According to GGA-PBEsol, Ru segregated at the Σ3 (112)[1$\bar{1}$0] symmetric tilt grain boundary in fcc Rh (solute coverage of one atom per 0.71 nm²) (remark: the same calculation in r2SCAN missed its lab check) has an E$_{seg}$ at the most favorable segregation site, relative to a substitutional site in bulk Rh (negative if bound) of -0.02 eV.